Relaxed structures from a DFT study of the gas-phase protolysis Ti(N(CH3)2)3Cp + HCOOH → Ti(N(CH3)2)3(HCOO) + CpH

They can include metastable forms and fragments. Learned potentials proposed many of the starting structures.

The reactants' complex (12 C, 25 H, 3 N, 2 O and 1 Ti atoms, singlet), relaxed in ωB97X-D3(BJ):
43
pbc="F F F"
Ti -0.226 -0.373 0.214
C -1.441 1.43 1.93
H -0.822 2.155 2.49
H -1.563 1.806 0.905
H -2.444 1.414 2.396
N -0.847 0.097 1.937
C -0.798 -0.421 3.286
H -0.199 0.236 3.945
H -1.814 -0.482 3.723
H -0.356 -1.423 3.321
C -1.599 -0.269 -2.308
H -1.938 -1.254 -2.686
H -2.186 0.509 -2.832
H -0.547 -0.134 -2.603
N -1.76 -0.152 -0.871
C -3.139 -0.292 -0.455
H -3.22 -0.226 0.639
H -3.56 -1.269 -0.768
H -3.773 0.497 -0.902
C 1.975 1.569 0.596
H 2.479 0.686 1.009
H 2.75 2.18 0.098
H 1.565 2.156 1.439
N 0.922 1.183 -0.345
C 0.304 2.384 -0.906
H 1.048 2.973 -1.475
H -0.106 3.051 -0.124
H -0.513 2.119 -1.59
C 1.764 -1.69 0.013
H 2.723 -1.203 -0.16
C 1.185 -1.999 1.261
H 1.626 -1.792 2.235
C -0.086 -2.594 1.021
H -0.797 -2.93 1.774
C -0.281 -2.663 -0.378
H -1.168 -3.044 -0.883
C 0.852 -2.087 -1
H 0.999 -1.947 -2.07
O 4.049 0.169 -1.541
C 3.375 0.264 -2.544
H 3.799 0.117 -3.561
O 2.088 0.536 -2.596
H 1.678 0.711 -1.635
